Computed values

- P-6m2 NbN(10-10) on P21/c Ba3P14(011): r2SCAN+rVV10 shortest distance across 1.70 Å, interface dipole 1.54 eV
- Na(110)/NiGe(111) (MnP type) stack: r2SCAN+rVV10 work of separation 1.36 J/m², work of adhesion (at most twice the metal's surface energy) 0.53 J/m², contact angle 0 degrees, spacing 1.45 Å
- orthorhombic Si2CN4(100)/cubic Pt(111) interface: r2SCAN+rVV10 (remark: this method missed its lab check) static permittivity of the film along the normal 5.12
- monoclinic Y2SiO5(10-1)/tetragonal HgCdTe2(001) [zincblende (100)] interface: r2SCAN+rVV10 work of separation 0.47 J/m², shortest distance across 2.54 Å, interface dipole 0.23 eV
- hexagonal AlTi4N3(0001) contact on tetragonal PtS(110): r2SCAN+rVV10 with HSE06 band edges (remark: this method failed a lab check: a barrier's change between two metals on one substrate) electron barrier 0.49 eV, hole barrier 1.08 eV
- crystalline Nb on amorphous Al2O3 with 2 O/nm² between them: r2SCAN with HSE06 band edges (remark: a learned potential made the glass; doubtful) hole barrier 4.368 eV
- crystalline WAlC2 on amorphous ZrO2 with 7 O/nm² between them: DFT (r2SCAN) (remark: a learned potential made the glass; this method failed its lab check) effective work function 3.840 eV
- hexagonal La10Si8O3(10-10)/hexagonal Hf(0001) interface: r2SCAN+rVV10 work of separation 2.61 J/m², shortest distance across 2.77 Å, contact potential -1.65 eV
- hexagonal NbN(10-10) contact on rhombohedral CuAlO2(01-12): r2SCAN+rVV10 with HSE06 band edges (remark: this method failed a lab check: a barrier's change between two metals on one substrate) electron barrier 2.53 eV, hole barrier 0.96 eV
- 1L-BiI3/1L-In2Se3-oct: r2SCAN+rVV10 with HSE06 band edges (remark: this method failed a lab check: barrier for holes) hole barrier from the lower sheet into the upper -0.051 eV
- Zn0.125Cd0.875Se/Hg0.5Mg0.5Se grown on GaSb(001): HSE06 + spin-orbit coupling electron barrier from the first layer into the second -0.114 eV, hole barrier from the first layer into the second 0.057 eV, theoretical first layer's gap 1.415 eV, theoretical second layer's gap 1.359 eV
- Sb_As at the AlAs/GaAs(001) interface, impurity sheet density 1.56×10¹⁴ cm⁻²: DFT (r2SCAN) energy relative to the main interface site (in place of As, in the interior of GaAs) 0.00 eV, energy relative to the main interface site (in place of As, in the seventh atomic layer of GaAs) 0.00 eV, energy relative to the main interface site (in place of As, in the third atomic layer of GaAs) 0.00 eV, energy relative to the main interface site (in place of As, in the first atomic layer of GaAs) 0.16 eV, energy relative to the main interface site (in place of As, in the second atomic layer of AlAs) 0.31 eV, energy relative to the main interface site (in place of As, in the interior of AlAs) 0.31 eV
- cubic LaH2(110)/cubic La2Zr2O7(110) interface: r2SCAN+rVV10 shortest distance across 2.06 Å, interface dipole -0.60 eV
- Sc0.9Hf0.1O1.55 in contact with InP: r2SCAN with hybrid band edges (remark: a learned potential made the glass; this method failed its lab check) electron barrier 2.581 eV, hole barrier 1.937 eV
- MgLa/4H-SiC(000-1) metal-semiconductor junction: r2SCAN with HSE06 band edges (remark: this method failed its lab check) electron barrier 1.88 eV, hole barrier 1.25 eV
- ZrS3 on WS2: r2SCAN+rVV10 binding energy 17.49 meV/Å², spacing 3.365 Å, interface dipole 0.001 eV
- amorphous B0.9Ca0.1O1.45 on GaSb: r2SCAN with hybrid band edges (remark: a learned potential made the glass; this method failed its lab check) electron barrier 3.424 eV, hole barrier 5.532 eV
- cubic TiC(100)/cubic Pd3Sn(100) interface: r2SCAN+rVV10 work of separation 2.66 J/m², shortest distance across 2.11 Å, contact potential -0.47 eV
- cubic Co2MnAl(110) contact on cubic BAs(110): r2SCAN+rVV10 with HSE06 band edges (remark: this method failed a lab check: a barrier's change between two metals on one substrate) electron barrier 1.22 eV, hole barrier 0.54 eV
- rhombohedral CuAlO2(01-12)/tetragonal AgInSe2(110) interface: r2SCAN+rVV10 work of separation 0.71 J/m², shortest distance across 2.28 Å, interface dipole -0.63 eV
- GaSb/In0.375Ga0.625As0.375Sb0.625 grown on GaSb(001): HSE06 + spin-orbit coupling electron barrier from the first layer into the second -0.447 eV, hole barrier from the first layer into the second 0.142 eV, theoretical first layer's gap 0.589 eV, theoretical second layer's gap 0.284 eV
- Fe(110)/ZrO2(210) (polar orthorhombic hafnia structure) stack: r2SCAN+rVV10 (remark: this method failed a lab check: a work of adhesion's change between two substrates) work of separation 1.73 J/m², work of adhesion (at most twice the metal's surface energy) 1.73 J/m², contact angle 113 degrees [measured: Fe on ZrO2: work of adhesion = 1.37 J/m² (liquid metal, in Ar + H2, sessile drop contact angle)]
- SrSi/Si(110) metal-semiconductor junction, with Se segregated at the interface: DFT (r2SCAN) interface energy -0.15 J/m²
- F-43m AlSb(110) on I-42d CuInTe2(110): hybrid DFT (HSE06) (remark: this method missed its lab check) conduction offset (film less substrate) 0.69 eV